{"formula": "glassy Ta₂O₅", "case": "reaction Ta-O + HF → Ta-F + H-O of one molecule with one Ta-O bond, unreacted molecule adjacent to a 2.01 Å bond picked for a low-energy TS, target Ta 5-fold coordinated by O, leaving O 3-fold by Ta at 100° and 141° to the bond", "xc": "r2SCAN+rVV10", "remark": "a learned potential made the glass", "distance between the attacked Ta and the leaving O [Å]": 2.00, "Ta(attacked)–F(molecule) distance [Å]": 2.38, "r(F_mol···H_transferred) [Å]": 1.01, "distance between the leaving O and the transferred H [Å]": 3.39}